DFT results

With HSE06, we obtain for the Au-Sn compound AuSn4 (No. 88) (remark: doubtful: it includes the strain energy of another functional's geometry) a relative energy E_rel (reference: Ccce structure) of 50.54 meV/atom.